Simulation summary

Calculations on Ag30Cu4Te3I32 (P2, monoclinic) with r2SCAN+rVV10 yield a formation energy per atom of -0.2 eV per atom.

With DFT-r2SCAN, we obtain for Cu2FeS3 (copper iron sulfide) (Pnma, orthorhombic) a net spin moment of 0.0 μB/atom.

Calculations on Ti3Si (Pm-3m) with DFT-r2SCAN yield a G of 60 GPa and a modulus of elasticity of 158 GPa.

Calculations on ScAlO3 (P63cm) with DFT-r2SCAN yield a ρ_calc of 3.89 g/cm^3 and a cohesive energy of 6.80 eV per atom. In experiments on ScAlO3 (perovskite, Pnma), the density is 4.28 g/cm³.